HSE06 on r2SCAN geometries run on amorphous Ga-Zn oxide (Ga:Zn = 5:1), H atom (neighbours Ga at 2.02 Å (which has 4 O); nearest O at 1.88 and 2.27 Å) with the most spin in its sphere at interstitial H (charge 0; as H on metal; nearest metals Ga at 2.0 Å, Ga at 2.4 Å, Ga at 2.9 Å, Ga at 3.0 Å and Ga at 3.0 Å) (remark: a learned potential made the glass; this form is never the stable one in HSE06) finished: net s spin on the atom (in its PAW sphere) = 0.301 electrons
LAK on r2SCAN geometries run on amorphous In-Zn-O with In:Zn = 5:1, In atom (neighbours O at 2.10, 2.12, 2.15, 2.18 and 2.22 Å; nearest metal In at 3.20 Å; 3.93 Å from the defect) at an O vacancy (charge +1; the missing O was bonded to 3 In; nearest metals In at 2.1 Å, In at 2.5 Å, In at 2.6 Å, In at 3.1 Å and In at 3.3 Å) (remark: a learned potential made the glass; it may ionize in a larger cell; this form is never the stable one in HSE06) finished: net s spin on the atom (in its PAW sphere) = 0.004 electrons, net p spin on the atom (in its PAW sphere) = 0.000 electrons, net d spin on the atom (in its PAW sphere) = 0.000 electrons
HSE06 on r2SCAN geometries run on underdense amorphous InGaZnO4 of density 5.53 g/cm³, In atom (neighbours O at 2.08, 2.12, 2.15, 2.15, 2.30 and 2.40 Å; nearest metal In at 3.16 Å; 4.42 Å from the defect) at an O vacancy (charge +1; the missing O was bonded to 2 Ga and 3 Zn; nearest metals Ga at 1.6 Å, Zn at 2.3 Å, Zn at 2.4 Å, Ga at 2.4 Å and Zn at 2.4 Å) (remark: a learned potential made the glass; this form is never the stable one in HSE06) finished: net s spin on the atom (in its PAW sphere) = 0.003 electrons, net p spin on the atom (in its PAW sphere) = 0.002 electrons, net d spin on the atom (in its PAW sphere) = 0.001 electrons
r2SCAN run on non-crystalline In–Ga–Zn oxide with [In]:[Ga]:[Zn] = 3:1:1, In atom (neighbours O at 2.06, 2.09, 2.11, 2.13 and 2.16 Å; nearest metal In at 3.20 Å; 2.17 Å from the defect) at an O vacancy (charge +1; the missing O was bonded to 2 In, 1 Ga and 1 Zn; nearest metals Ga at 1.6 Å, In at 2.2 Å, In at 2.3 Å, Zn at 2.6 Å and Ga at 3.2 Å) (remark: a learned potential made the glass; the structure isn't a minimum in HSE06; it may ionize in a larger cell; this form is never the stable one in HSE06) finished: net s spin on the atom (in its PAW sphere) = 0.003 electrons, net p spin on the atom (in its PAW sphere) = 0.001 electrons, net d spin on the atom (in its PAW sphere) = 0.002 electrons
r2SCAN run on non-crystalline In–Ga–Zn oxide with [In]:[Ga]:[Zn] = 1:4:1, O atom (neighbours Ga at 1.82 Å (which has 4 O), Ga at 1.94 Å (5 O), Ga at 1.95 Å (4 O); 4.22 Å from the defect) at an O vacancy holding one H (charge 0; as H on metal; the missing O was bonded to 1 In and 3 Ga; nearest metals Ga at 1.8 Å, Ga at 2.0 Å, Ga at 2.4 Å, In at 2.5 Å and Ga at 3.3 Å) (remark: a learned potential made the glass; this form is never the stable one in HSE06) finished: net s spin on the atom (in its PAW sphere) = 0.009 electrons, net p spin on the atom (in its PAW sphere) = 0.061 electrons
LAK on r2SCAN geometries run on non-crystalline In–Ga–Zn oxide with [In]:[Ga]:[Zn] = 1:3:6, O atom (neighbours Ga at 1.89 Å (which has 4 O), Ga at 1.90 Å (3 O), Zn at 2.22 Å (4 O), Zn at 2.32 Å (5 O); 2.78 Å from the defect) at an O vacancy (charge +1; the missing O was bonded to 2 Ga and 1 Zn; nearest metals Ga at 1.8 Å, Zn at 2.2 Å, Ga at 2.3 Å, Zn at 3.1 Å and Ga at 3.1 Å) (remark: a learned potential made the glass; it may ionize in a larger cell; this form is never the stable one in HSE06) finished: net s spin on the atom (in its PAW sphere) = 0.009 electrons, net p spin on the atom (in its PAW sphere) = 0.069 electrons
LAK on r2SCAN geometries run on non-crystalline In–Ga–Zn oxide with [In]:[Ga]:[Zn] = 1:1:2, H atom (neighbours Zn at 1.65 Å (which has 3 O), Zn at 2.11 Å (4 O); nearest O at 2.37 and 2.55 Å) with the most spin in its sphere at interstitial H (charge 0; as H on metal; nearest metals Zn at 1.6 Å, Zn at 2.1 Å, Zn at 2.8 Å, Zn at 3.2 Å and In at 3.3 Å) (remark: a learned potential made the glass; the structure isn't a minimum in HSE06; this form is never the stable one in HSE06) finished: net s spin on the atom (in its PAW sphere) = 0.184 electrons
HSE06 on r2SCAN geometries run on non-crystalline In–Ga–Zn oxide with [In]:[Ga]:[Zn] = 2:3:1, H atom (neighbours Ga at 1.63 Å (which has 4 O), Ga at 2.00 Å (5 O); nearest O at 2.41 and 2.53 Å) at an O vacancy holding one H (charge 0; as H on metal; the missing O was bonded to 2 In and 2 Ga; nearest metals In at 1.7 Å, Zn at 1.8 Å, Ga at 2.2 Å, Ga at 3.2 Å and Ga at 3.6 Å) (remark: a learned potential made the glass; it may ionize in a larger cell; this form is never the stable one in HSE06) finished: net s spin on the atom (in its PAW sphere) = 0.007 electrons
r2SCAN run on amorphous In-Ga-O with In:Ga = 2:1, Ga atom (neighbours O at 1.84, 1.88 and 1.89 Å; nearest metal Ga at 3.13 Å; 1.81 Å from the defect) with the most spin in its sphere at an O vacancy (charge +1; the missing O was bonded to 2 In and 2 Ga; nearest metals Ga at 1.8 Å, In at 2.5 Å, Ga at 2.6 Å, In at 2.8 Å and Ga at 3.4 Å) (remark: a learned potential made the glass; it may ionize in a larger cell; this form is never the stable one in HSE06) finished: net s spin on the atom (in its PAW sphere) = 0.131 electrons, net p spin on the atom (in its PAW sphere) = 0.111 electrons, net d spin on the atom (in its PAW sphere) = 0.005 electrons
r2SCAN run on amorphous In-Ga-Zn oxide (In:Ga:Zn = 10:1:1), O atom (neighbours Ga at 1.86 Å (which has 3 O), Zn at 2.08 Å (4 O), In at 2.20 Å (5 O), In at 2.39 Å (6 O); 2.21 Å from the defect) at an O vacancy (charge +1; the missing O was bonded to 2 Ga and 1 Zn; nearest metals Ga at 1.8 Å, Ga at 1.9 Å, Zn at 2.1 Å, Ga at 3.2 Å and In at 3.5 Å) (remark: a learned potential made the glass; it may ionize in a larger cell; this form is never the stable one in HSE06) finished: net s spin on the atom (in its PAW sphere) = 0.007 electrons, net p spin on the atom (in its PAW sphere) = 0.039 electrons
LAK on r2SCAN geometries run on amorphous In-Ga oxide (In:Ga = 1:1), Ga atom (neighbours O at 1.84, 1.95, 2.02 and 2.06 Å; nearest metal Ga at 2.73 Å; 1.74 Å from the defect) with the most spin in its sphere at an O vacancy (charge +1; the missing O was bonded to 1 In and 2 Ga; nearest metals Ga at 1.7 Å, Ga at 1.8 Å, In at 2.5 Å, In at 3.5 Å and In at 3.8 Å) (remark: a learned potential made the glass; this form is never the stable one in HSE06) finished: net s spin on the atom (in its PAW sphere) = 0.071 electrons, net p spin on the atom (in its PAW sphere) = 0.083 electrons, net d spin on the atom (in its PAW sphere) = 0.009 electrons
r2SCAN run on non-crystalline In–Ga–Zn oxide with [In]:[Ga]:[Zn] = 1:3:2, O atom (neighbours Ga at 1.82 Å (which has 3 O), Ga at 1.87 Å (4 O), Zn at 1.96 Å (4 O); 2.89 Å from the defect) at an O vacancy (charge +1; the missing O was bonded to 3 Ga; nearest metals Ga at 1.7 Å, Ga at 1.9 Å, Ga at 2.2 Å, Ga at 3.4 Å and Ga at 3.5 Å) (remark: a learned potential made the glass; this form is never the stable one in HSE06) finished: net s spin on the atom (in its PAW sphere) = 0.004 electrons, net p spin on the atom (in its PAW sphere) = 0.058 electrons
LAK on r2SCAN geometries run on non-crystalline In–Ga–Zn oxide with [In]:[Ga]:[Zn] = 4:1:1, O atom (neighbours Ga at 1.84 Å (which has 3 O), Zn at 2.00 Å (4 O), Zn at 2.03 Å (4 O), Zn at 2.20 Å (4 O); 2.6 Å from the defect) at an O vacancy (charge +1; the missing O was bonded to 1 In, 1 Ga and 2 Zn; nearest metals Ga at 1.7 Å, Zn at 2.3 Å, In at 2.4 Å, Zn at 2.5 Å and Zn at 3.3 Å) (remark: a learned potential made the glass; it may ionize in a larger cell; this form is never the stable one in HSE06) finished: net s spin on the atom (in its PAW sphere) = 0.005 electrons, net p spin on the atom (in its PAW sphere) = 0.050 electrons
r2SCAN run on non-crystalline In–Ga–Zn oxide with [In]:[Ga]:[Zn] = 4:2:3, In atom (neighbours O at 2.06, 2.07, 2.23 and 2.26 Å; nearest metal In at 2.89 Å; 2.14 Å from the defect) with the most spin in its sphere at an O vacancy (charge +1; the missing O was bonded to 3 In; nearest metals In at 2.1 Å, In at 2.1 Å, In at 2.5 Å, Zn at 2.9 Å and In at 3.3 Å) (remark: a learned potential made the glass; it may ionize in a larger cell; this form is never the stable one in HSE06) finished: net s spin on the atom (in its PAW sphere) = 0.061 electrons, net p spin on the atom (in its PAW sphere) = 0.026 electrons, net d spin on the atom (in its PAW sphere) = 0.013 electrons
LAK on r2SCAN geometries run on amorphous In-Ga-Zn oxide (In:Ga:Zn = 3:2:1), O atom (neighbours Ga at 1.80 Å (which has 4 O), Ga at 1.84 Å (3 O), Zn at 1.97 Å (4 O); 3.05 Å from the defect) at an O vacancy (charge +1; the missing O was bonded to 1 In, 1 Ga and 1 Zn; nearest metals Ga at 1.9 Å, Zn at 2.5 Å, In at 2.6 Å, In at 3.1 Å and Ga at 3.4 Å) (remark: a learned potential made the glass; it may ionize in a larger cell; this form is never the stable one in HSE06) finished: net s spin on the atom (in its PAW sphere) = 0.005 electrons, net p spin on the atom (in its PAW sphere) = 0.041 electrons
r2SCAN run on amorphous In-Ga-Zn oxide (In:Ga:Zn = 1:2:1), Ga atom (neighbours O at 1.87, 1.87, 1.88 and 1.93 Å; nearest metal Ga at 3.05 Å; 4.06 Å from the defect) at an O vacancy (charge +1; the missing O was bonded to 1 In and 2 Ga; nearest metals Ga at 1.7 Å, In at 2.0 Å, Ga at 2.4 Å, Zn at 2.7 Å and Ga at 3.6 Å) (remark: a learned potential made the glass; this form is never the stable one in HSE06) finished: net s spin on the atom (in its PAW sphere) = 0.003 electrons, net p spin on the atom (in its PAW sphere) = 0.003 electrons, net d spin on the atom (in its PAW sphere) = 0.001 electrons